First-principles data

crystal, system, functional, Hirshfeld charge on the Ir in the product [e]
the gas-phase oxidative addition IrCl(CO)2 + HCl → IrHCl2(CO)2, -, ωB97X-D3(BJ), 0.22
the gas-phase oxidative addition Ir(C2H4)Cp + SiH2Cl2 → IrH(SiHCl2)(C2H4)Cp, -, ωB97X-D3(BJ), 0.11
bimolecular oxidative-addition reaction between Ir(CH2CHCH2)(CO)2(g) and Si2H6(g) producing Ir(CH2CHCH2)(SiH3)2(CO)2(g), -, ωB97X-D3(BJ), 0.03
gas-phase oxidative addition Ir(C2H4)Cp + SiH2Cl2 → Ir(SiH2Cl)(C2H4)CpCl, -, ωB97X-D3(BJ), 0.17
the gas-phase oxidative addition Ir(acac)(CO)2 + N2H4 → Ir(acac)(NH2)2(CO)2, acac: acetylacetonate, ωB97X-D3(BJ), 0.34